First-principles data

Q: What does r2SCAN meta-GGA give for F6 Mg1 Sr1 Zn1 (space group P-31c)?
A: The electronic band gap at the r2SCAN level without SOC is 6.14 eV.